Si-I, gold–hydrogen complex (Au_Si–H_i), charge -1, spin 1/2, about C1 symmetry, nucleus: Au with 1 H at 1.62 Å and 4 Si at 2.39 to 2.45 Å, part of the defect, 2.45 Å from the atom with the most spin / PBEsol on HSE06 geometries / Voronoi spin population of the atom: 0.136 electrons
4H-SiC, fluorine dopant on a carbon site, 4H polytype, charge +2, spin 1/2, on the quasi-cubic site of C, about Cs symmetry, nucleus: Si with 3 C at 1.82 to 1.85 Å and 1 F at 1.87 Å, 3.52 Å from the atom with the most spin / HSE06 (remark: this charge is never the stable one) / Voronoi spin population of the atom: 0.036 electrons / N_s↑ − N_s↓ in the atom's PAW sphere: 0.002 electrons / integrated p spin density inside the atomic PAW sphere: 0.017 electrons
α-quartz SiO2 (space group P3221), Ga on Si's site, charge 0, spin 1/2, about C1 symmetry, nucleus: Si with 4 O at 1.60 to 1.63 Å, 3.53 Å from the atom with the most spin / HSE06 (remark: HSE06, which gave the structure, may spread the hole too far) / Voronoi spin population of the atom: 0.000 electrons / integrated p spin density inside the atomic PAW sphere: -0.001 electrons
HfO2 (space group Pca21), N on O's site, charge +2, spin 1/2, on the O site with 3 Hf at a mean 2.10 Å, about C1 symmetry, nucleus: Hf with 7 O at 2.08 to 2.28 Å, 3.08 Å from the atom with the most spin / DD-PBE0 on HSE06 geometries (remark: the electron may be partly the host's own) / Voronoi spin population of the atom: 0.008 electrons
beta-Si3N4 (space group P63/m), interstitial C, charge +3, spin 1/2, about Cs symmetry, nucleus: Si with 4 N at 1.72 to 1.75 Å, 4.32 Å from the atom with the most spin / PBEsol on HSE06 geometries / Voronoi spin population of the atom: 0.007 electrons